Q: What does HSE06 give for an N vacancy plus O close to the interface between Al2O3 and the (0001) face of GaN (1.5 Å into the GaN from interface 1, the Ga face, (0001), of GaN against Al2O3) (remark: one site in one model; the defect moves or rebonds away from this site; includes a wider rearrangement of the stack; a lower state of another sort isn't counted; not checked against measurements)?
A: The Eb vs. free O atom (EF = EV of GaN, positive when bound) is 3.75 eV.

Q: What does HISS give for an N vacancy plus O close to the interface between HfO2 and the (0001) face of GaN (1.5 Å into the GaN from interface 1, the Ga face, (0001), of GaN against HfO2) (remark: one site in one model; the defect moves or rebonds away from this site; includes a wider rearrangement of the stack; not checked against measurements)?
A: The O binding energy at fixed charge state q = +1 (free-atom reference, positive = bound) is 6.12 eV, the Eb vs. free O atom (EF = EV of GaN, positive when bound) is 2.17 eV and the O binding energy relative to the gas-phase atom (positive when bound, EF midway between the VBM and CBM of GaN) is 6.12 eV.